ordered Ga0.6Al0.4N (I-4m2, No. 119)
functional: r2SCAN meta-GGA
volumetric mass density: 5.035 g/cm3
mean nearest-neighbour (NN) spacing: 1.919 Å
a-axis length: 3.147 Å
length of lattice vector c: 22.20 Å
mean Ga-site bond distance (CN = 4): 1.944 Å

Ba2FeSbO6 (Fm-3m)
functional: r2SCAN meta-GGA
remark: not the ground state
volumetric mass density: 6.825 g/cm3
mean nearest-neighbour (NN) spacing: 2.181 Å
a-axis length: 8.111 Å
mean Fe-site bond distance (CN = 6): 2.052 Å
experimental value: a = 8.09 Å (3C ordered perovskite, high-pressure phase made at 65 kbar and 1000 C)

molybdenum platinum oxide (MoPtO4) (I41md, No. 109)
functional: r2SCAN meta-GGA
volumetric mass density: 8.763 g/cm3
mean nearest-neighbour (NN) spacing: 1.970 Å
a-axis length: 6.535 Å
length of lattice vector c: 6.301 Å
mean Mo-site bond distance (CN = 6): 1.984 Å

lanthanum palladium gallium arsenide (La2Pd2GaAs) (P-6m2, No. 187)
functional: r2SCAN meta-GGA
volumetric mass density: 7.652 g/cm3
mean nearest-neighbour (NN) spacing: 2.766 Å
a-axis length: 4.391 Å
length of lattice vector c: 8.258 Å
mean Ga-site bond distance (CN = 3): 2.535 Å

Cr-Rh compound CrRh3 (P63/mmc, No. 194)
functional: r2SCAN meta-GGA
volumetric mass density: 11.03 g/cm3
mean nearest-neighbour (NN) spacing: 2.647 Å
a-axis length: 5.407 Å
length of lattice vector c: 4.289 Å
mean Cr-site bond distance (CN = 12): 2.675 Å

chromium diselenide (Cmcm, No. 63)
functional: rVV10
volumetric mass density: 5.871 g/cm3
mean nearest-neighbour (NN) spacing: 2.456 Å
mean Se–neighbor distance (3 nearest neighbors): 2.456 Å

Zn4MgS3Se2 (R3m, No. 160)
functional: r2SCAN meta-GGA
volumetric mass density: 4.186 g/cm3
mean nearest-neighbour (NN) spacing: 2.380 Å
a-axis length: 3.917 Å
length of lattice vector c: 48.35 Å
mean Mg-site bond distance (CN = 4): 2.478 Å

pyrite-type platinum diantimonide, (001) biaxial strain, ε = -0.75%
functional: r2SCAN meta-GGA
volumetric mass density: 10.71 g/cm3
mean nearest-neighbour (NN) spacing: 2.683 Å
shortest Sb nearest-neighbour distance: 2.683 Å
first-shell Sb bond distance (max.): 2.798 Å
ε⊥ (normal to the (001) plane): 0.342 %
experimental value: unstrained PtSb2 (geversite, Pa-3): density = 10.91 g/cm³ (from X-ray cell)

Ta-Nb-Pt compound Ta2Nb2Pt (Cm, No. 8)
functional: r2SCAN meta-GGA
volumetric mass density: 14.30 g/cm3
mean nearest-neighbour (NN) spacing: 2.755 Å
a-axis length: 13.33 Å
lattice parameter b: 4.678 Å
length of lattice vector c: 2.787 Å
lattice angle β of the conventional cell: 96.89 °

A15 niobium
functional: r2SCAN meta-GGA
volumetric mass density: 8.335 g/cm3
mean nearest-neighbour (NN) spacing: 2.723 Å
a-axis length: 5.290 Å
first-shell ⟨d⟩ at the Nb site: 3.048 Å
experimental value: Nb (cubic, Im-3m): density = 8.57 g/cm³ (298 K)

molybdenum tetraboride (P63/mmc, No. 194)
functional: r2SCAN meta-GGA
volumetric mass density: 5.608 g/cm3
mean nearest-neighbour (NN) spacing: 1.820 Å
a-axis length: 2.947 Å
length of lattice vector c: 10.96 Å
mean Mo-site bond distance (CN = 8): 2.272 Å
experimental value: density = 6.176 g/cm³

silver thiophosphate (I-42m, No. 121)
functional: r2SCAN meta-GGA
volumetric mass density: 4.617 g/cm3
mean nearest-neighbour (NN) spacing: 2.248 Å
a-axis length: 5.667 Å
length of lattice vector c: 10.81 Å
mean P-site bond distance (CN = 4): 2.063 Å

BaAgSi2P3 (P21/m)
functional: r2SCAN meta-GGA
volumetric mass density: 4.021 g/cm3
mean nearest-neighbour (NN) spacing: 2.443 Å
a-axis length: 4.704 Å
lattice parameter b: 10.46 Å
length of lattice vector c: 7.001 Å
lattice angle β of the conventional cell: 109.1 °

Na2Cs2SeIBr (I4mm, No. 107)
functional: r2SCAN meta-GGA
volumetric mass density: 3.085 g/cm3
mean nearest-neighbour (NN) spacing: 3.167 Å
a-axis length: 5.372 Å
length of lattice vector c: 22.30 Å
mean Se-site bond distance (CN = 6): 3.020 Å

PbSi3Ge4 (R3m)
functional: r2SCAN meta-GGA
volumetric mass density: 5.117 g/cm3
mean nearest-neighbour (NN) spacing: 2.433 Å
a-axis length: 4.039 Å
length of lattice vector c: 40.11 Å
mean Pb-site bond distance (CN = 4): 2.639 Å

silver calcium tin selenide (Ag2CaSnSe4) (I-42m, No. 121)
functional: r2SCAN meta-GGA
volumetric mass density: 4.887 g/cm3
mean nearest-neighbour (NN) spacing: 2.615 Å
a-axis length: 6.416 Å
length of lattice vector c: 11.40 Å
mean Ca-site bond distance (CN = 4): 2.879 Å